First-principles data

formula & space group & system & functional & remark & result \\
\hline
Co$_{3}$Fe$_{5}$ & Im$\bar{3}$m & - & LDA & - & density of states within about 0.4 eV of the Fermi level 0.915 states/eV per atom; spin polarisation near the Fermi level -44.94 %; largest spin moment on one atom 2.536 μB \\
Nb$_{3}$S$_{4}$Se$_{4}$Ta & P3m1 & - & optB88-vdW & doubtful & density of states within about 0.4 eV of the Fermi level 0.688 states/eV per atom \\
Si$_{4}$TaW & C2/m & Zr at the Ta position, substitution level 1/6 & PW91 & - & density of states within about 0.4 eV of the Fermi level 0.257 states/eV per atom \\
LiFeP & P4/nmm & Mo substituting for Fe, 1 in 8 & GGA-PBE & - & density of states within about 0.4 eV of the Fermi level 0.528 states/eV per atom; spin polarisation near the Fermi level -16.81 %; net spin moment of the cell 2.47 μB; largest spin moment on one atom 0.590 μB \\
Ag$_{6}$InSn & P4/mmm & neutral Ag vacancy (next to 8 Ag, 2 In and 2 Sn), 32 atoms/cell & r²SCAN & doubtful & density of states within about 0.4 eV of the Fermi level 0.278 states/eV per atom \\
AlB$_{4}$Mg & Immm & Cd at the Al position, substitution level 1/4 & r²SCAN & - & density of states within about 0.4 eV of the Fermi level 0.156 states/eV per atom \\
TaMn2 & P63/mmc & - & GGA-PBE & - & density of states within about 0.4 eV of the Fermi level 1.424 states/eV per atom \\
Pd (palladium) & - & neutral H at an interstitial site, 27 atoms/cell & GGA-PBE & doubtful & density of states within about 0.4 eV of the Fermi level 1.480 states/eV per atom \\
Ba$_{2}$FeNbO$_{6}$ (barium iron niobate) & P4/mmm & - & GGA-PBE & - & density of states within about 0.4 eV of the Fermi level 0.204 states/eV per atom; spin polarisation near the Fermi level -42.03 %; largest spin moment on one atom 3.537 μB \\
vanadium aluminum carbide MAX phase & P6$_{3}$/mmc & neutral vanadium vacancy, 32 atoms/cell & GGA-PBEsol & - & density of states within about 0.4 eV of the Fermi level 0.551 states/eV per atom \\
TaTe$_{4}$W & P$\bar{6}$m2 & neutral W vacancy, 24 atoms/cell & rev-vdW-DF2 & - & density of states within about 0.4 eV of the Fermi level 0.691 states/eV per atom \\
HfC (hafnium carbide) & P6$_{3}$/mmc & - & LDA & - & density of states within about 0.4 eV of the Fermi level 0.101 states/eV per atom \\
BaMn$_{2}$Sb$_{2}$ & I4/mmm & Mo at the Mn position, 25% Mo doping & GGA-PBEsol & not the ground state & density of states within about 0.4 eV of the Fermi level 0.706 states/eV per atom; spin polarisation near the Fermi level -22.71 %; net spin moment of the cell 9.945 μB; largest spin moment on one atom 3.465 μB \\
InGa3Te4 & P3m1 & Pb substituting for In, 1 in 4 & optB88-vdW & - & density of states within about 0.4 eV of the Fermi level 0.101 states/eV per atom \\
Nb$_{2}$Se$_{3}$ & P$\bar{1}$ & neutral Se vacancy (3-fold site), 30 atoms/cell & GFN1-xTB (tight binding) & - & density of states within about 0.4 eV of the Fermi level 1.365 states/eV per atom \\
B$_{8}$MoW & P$\bar{1}$ & - & GGA-PBEsol & - & density of states within about 0.4 eV of the Fermi level 0.099 states/eV per atom \\